Simulation summary

1. cluster of 2 Ir atoms on the clean rutile TiO₂(110) surface, not reacted with the substrate: HSE06+D3(BJ)//r²SCAN+rVV10 (remark: the same calculation in r2SCAN+rVV10 missed its lab check; depends on the slab's thickness) energy of the heaped or upright form less the flat-lying form 1.43 eV